{"formula": "ZnInGaO4", "sg": "R3m, rhombohedral", "case": "iron on the zinc site", "xc": "HSE06", "remark": "this charge state isn't settled", "nearest-neighbour distance d_NN of Fe (neighbour: O), charge +1 [Å]": 1.91, "displacement of Fe from the lattice site in charge state +1 [Å]": 0.05, "nearest-neighbour distance d_NN of Fe (neighbour: O), charge 0 [Å]": 2.00, "displacement of Fe from the lattice site in charge state 0 [Å]": 0.11}